Relaxed structures from a DFT study of these cases, among others:
- the reaction HF(g) → HF(surface, split or whole) on AlN(10-10), with one OH on each top Al and one H on each top N, after adsorbing 1.1 HF per nm²
- the removal of one surface atom as NH3(g) on AlN(10-10), with one OH on each top Al and one H on each top N, after adsorbing 1.1 HF per nm²
- the reaction HF(g) → HF(surface, split or whole) on AlN(10-10), with one OH on each top Al and one H on each top N, after adsorbing 2.2 HF per nm²
- the removal of one surface atom as NH3(g) on AlN(10-10), with one OH on each top Al and one H on each top N, after adsorbing 2.2 HF per nm²
- the reaction HF(g) → HF(surface, split or whole) on AlN(10-10), with one OH on each top Al and one H on each top N, after adsorbing 4.3 HF per nm²
- the removal of one surface atom as AlF3(g) on AlN(10-10), with one OH on each top Al and one H on each top N, after adsorbing 4.3 HF per nm²
- the removal of one surface atom as NH3(g) on AlN(10-10), with one OH on each top Al and one H on each top N, after adsorbing 4.3 HF per nm²
- the reaction HF(g) → HF(surface, split or whole) on AlN(10-10), with one OH on each top Al and one H on each top N, after adsorbing 6.5 HF per nm²

They can include metastable forms and reference structures, such as a clean host or a free molecule. Learned potentials proposed many of the starting structures, and made any amorphous part.

The surface at one coverage (Al48F6H30N48O12), relaxed in r2SCAN+rVV10 with the first 66 atoms held:
144
Lattice="10.556 0 0 -4.6852 8.7729 0 0 0 33" pbc="T T F"
H 3.759 1.331 2
H 6.495 2.793 2.001
H -1.322 4.256 2
H 1.415 5.717 2.001
H 4.154 7.18 2
H -3.665 8.642 2.001
O 1.744 0.235 2.521
O 4.482 1.697 2.521
O 7.219 3.159 2.521
O -0.599 4.622 2.521
O 2.139 6.083 2.521
O 4.877 7.546 2.521
H 8.129 1.276 3.295
H 0.311 2.738 3.295
H 3.049 4.2 3.295
H 5.787 5.662 3.295
H -2.032 7.125 3.295
H 0.706 8.587 3.295
Al 1.777 6.558 4.15
Al 1.382 0.71 4.15
N 8.305 0.917 4.241
Al 4.12 2.172 4.15
N 0.487 2.38 4.241
Al 6.857 3.634 4.15
N 3.225 3.842 4.241
Al -0.961 5.096 4.15
N 5.963 5.304 4.241
N -1.856 6.766 4.241
Al 4.515 8.021 4.15
N 0.882 8.228 4.241
Al 6.636 0.75 5.088
N 3.014 0.944 5.072
Al -1.182 2.212 5.088
N 5.751 2.406 5.072
Al 1.556 3.675 5.088
N 8.489 3.868 5.072
Al 4.293 5.137 5.088
N 0.671 5.33 5.072
Al -3.525 6.599 5.088
N 3.409 6.792 5.072
Al -0.787 8.061 5.088
N -4.409 8.254 5.072
Al 0 -0.001 6.861
N 6.924 0.212 6.869
Al 2.738 1.462 6.861
N -0.894 1.675 6.868
Al 5.475 2.924 6.861
N 1.844 3.137 6.868
Al -2.343 4.386 6.861
N 4.582 4.599 6.869
Al 0.395 5.848 6.861
N -3.237 6.061 6.869
Al 3.133 7.31 6.861
N -0.499 7.523 6.869
Al 5.278 0.001 7.768
N 1.645 0.212 7.762
Al 8.015 1.463 7.768
N 4.383 1.675 7.762
Al 0.197 2.925 7.768
N 7.121 3.137 7.762
Al 2.935 4.387 7.768
N -0.697 4.599 7.762
Al 5.673 5.849 7.768
N 2.041 6.061 7.762
Al -2.145 7.311 7.768
N 4.778 7.523 7.762
Al 1.364 0.736 9.543
Al 4.098 2.19 9.545
Al -0.967 5.122 9.545
Al 1.763 6.586 9.544
Al 4.5 8.044 9.545
N 8.292 0.944 9.563
N 0.469 2.408 9.565
Al 6.851 3.642 9.553
N 3.198 3.865 9.572
N 5.953 5.323 9.57
N -1.856 6.803 9.569
N 0.871 8.26 9.564
N 3.001 0.953 10.447
N 5.739 2.396 10.428
N -2.051 3.872 10.428
Al 4.298 5.113 10.448
N 0.671 5.346 10.448
Al -3.506 6.584 10.445
N 3.409 6.785 10.429
N -4.403 8.252 10.429
Al 6.656 0.726 10.489
Al 9.383 2.181 10.489
Al 1.542 3.653 10.484
Al -0.761 8.061 10.483
Al 10.521 0.019 12.205
Al 2.691 1.487 12.217
Al 5.472 2.902 12.206
Al -2.325 4.375 12.205
Al 0.399 5.903 12.219
Al 3.136 7.349 12.206
N 6.946 0.196 12.271
N 9.661 1.648 12.273
N 1.794 3.134 12.311
N 4.578 4.561 12.276
N -3.199 6.044 12.266
N -0.472 7.563 12.308
O 7.127 3.122 12.806
O 4.855 7.381 12.786
O 1.66 0.145 12.893
O 4.356 1.634 12.912
O -0.651 4.599 12.914
O 2.089 6.01 12.894
Al 2.908 4.401 13.113
Al 5.689 5.833 13.091
Al -2.142 7.342 13.108
Al 5.376 0.14 13.327
Al 0.026 2.923 13.323
Al 7.993 1.495 13.448
F 6.41 1.362 14.44
F 8.972 2.74 14.44
F 8.648 0.267 14.521
F 5.859 5.62 14.748
F 0.849 2.706 14.817
F 0.426 8.07 14.803
N 3.088 4.271 15.005
N -2.139 7.14 15.003
H 2.293 3.717 15.331
H -1.262 7.557 15.327
H 3.941 3.836 15.422
H 3.009 5.228 15.442
H -2.157 6.193 15.426
H -2.927 7.693 15.436
H 3.362 7.596 15.638
H 5.479 8.758 15.642
H 5.9 2.484 15.914
H -1.772 3.847 15.941
H 0.778 1.013 16.038
H 1.849 7.239 16.035
N 0.499 0.041 16.137
N 2.804 6.906 16.142
H 5.979 4.102 16.152
N 5.449 3.267 16.38
N -1.765 4.65 16.569
H -0.829 4.697 16.957
H 3.048 6.993 17.122
H -4.381 8.652 17.117
H 8.168 4.433 17.337
H 5.495 3.114 17.379

The surface at one coverage (Al48F8H32N48O12), relaxed in r2SCAN+rVV10 with the first 66 atoms held:
148
Lattice="10.556 0 0 -4.6852 8.7729 0 0 0 33" pbc="T T F"
H 3.759 1.331 2
H 6.495 2.793 2.001
H -1.322 4.256 2
H 1.415 5.717 2.001
H 4.154 7.18 2
H -3.665 8.642 2.001
O 1.744 0.235 2.521
O 4.482 1.697 2.521
O 7.219 3.159 2.521
O -0.599 4.622 2.521
O 2.139 6.083 2.521
O 4.877 7.546 2.521
H 8.129 1.276 3.295
H 0.311 2.738 3.295
H 3.049 4.2 3.295
H 5.787 5.662 3.295
H -2.032 7.125 3.295
H 0.706 8.587 3.295
Al 1.777 6.558 4.15
Al 1.382 0.71 4.15
N 8.305 0.917 4.241
Al 4.12 2.172 4.15
N 0.487 2.38 4.241
Al 6.857 3.634 4.15
N 3.225 3.842 4.241
Al -0.961 5.096 4.15
N 5.963 5.304 4.241
N -1.856 6.766 4.241
Al 4.515 8.021 4.15
N 0.882 8.228 4.241
Al 6.636 0.75 5.088
N 3.014 0.944 5.072
Al -1.182 2.212 5.088
N 5.751 2.406 5.072
Al 1.556 3.675 5.088
N 8.489 3.868 5.072
Al 4.293 5.137 5.088
N 0.671 5.33 5.072
Al -3.525 6.599 5.088
N 3.409 6.792 5.072
Al -0.787 8.061 5.088
N -4.409 8.254 5.072
Al 0 -0.001 6.861
N 6.924 0.212 6.869
Al 2.738 1.462 6.861
N -0.894 1.675 6.868
Al 5.475 2.924 6.861
N 1.844 3.137 6.868
Al -2.343 4.386 6.861
N 4.582 4.599 6.869
Al 0.395 5.848 6.861
N -3.237 6.061 6.869
Al 3.133 7.31 6.861
N -0.499 7.523 6.869
Al 5.278 0.001 7.768
N 1.645 0.212 7.762
Al 8.015 1.463 7.768
N 4.383 1.675 7.762
Al 0.197 2.925 7.768
N 7.121 3.137 7.762
Al 2.935 4.387 7.768
N -0.697 4.599 7.762
Al 5.673 5.849 7.768
N 2.041 6.061 7.762
Al -2.145 7.311 7.768
N 4.778 7.523 7.762
Al 1.372 0.74 9.541
Al 4.098 2.209 9.534
Al 6.835 3.658 9.541
Al -0.979 5.112 9.54
Al 1.765 6.578 9.542
Al 4.509 8.043 9.54
N 8.307 0.953 9.569
N 0.485 2.413 9.569
N 3.208 3.876 9.571
N 5.938 5.325 9.569
N -1.884 6.786 9.569
N 0.867 8.26 9.585
N 3.023 0.959 10.431
N 5.735 2.408 10.431
N 8.483 3.857 10.425
N 0.665 5.331 10.413
N 3.412 6.798 10.412
N -4.395 8.254 10.425
Al 6.656 0.757 10.455
Al -1.144 2.196 10.491
Al 1.573 3.661 10.509
Al 4.296 5.115 10.509
Al 7.024 6.559 10.491
Al -0.803 8.048 10.456
Al 0.015 0.029 12.183
N 7.1 0.282 12.25
Al 2.723 1.529 12.181
Al 5.428 2.974 12.181
Al 8.181 4.389 12.182
Al 0.385 5.839 12.177
Al 3.146 7.314 12.176
N -0.804 1.692 12.305
N 1.855 3.161 12.319
N 4.555 4.603 12.319
N 7.254 5.995 12.304
N -0.656 7.415 12.25
H 6.239 0.206 12.794
O -0.699 4.572 12.841
O 2.026 6.089 12.832
O 4.802 7.51 12.84
H -0.113 8.088 12.795
O 1.719 0.181 12.859
O 7.107 3.059 12.859
O 4.371 1.699 12.958
Al 8.156 1.619 13.283
Al -2.354 7.281 13.283
Al 0.226 3.037 13.382
Al 2.881 4.488 13.446
Al 5.564 5.889 13.383
F 9.001 2.876 14.48
F 1.267 4.304 14.505
F 3.933 5.728 14.505
F -3.871 7.277 14.477
F 3.554 3.227 14.718
F 0.593 8.769 14.663
H 0.707 0.827 14.783
Al 4.441 1.567 14.773
H 7.147 4.276 14.791
H -0.957 5.797 14.773
H 3.926 8.399 14.762
N 8.041 0.462 14.897
N -1.334 6.737 14.9
H 7.074 0.14 15.016
N 0.704 1.831 14.953
N 6.302 4.821 14.955
H -0.528 7.361 15.02
H 1.63 2.027 15.327
H 5.635 4.147 15.322
F 3.156 0.88 15.659
H 0.028 2.022 15.687
F 5.729 2.252 15.656
H 6.501 5.492 15.691
H 8.315 0.927 15.772
H -1.879 6.773 15.771
H 8.74 3.108 16.808
H -3.946 7.651 16.88
H 7.316 2.368 17.023
H -2.521 8.412 17.003
N 8.306 2.305 17.25
N -3.01 7.557 17.259
H 8.398 2.418 18.252
H -3.09 7.543 18.268
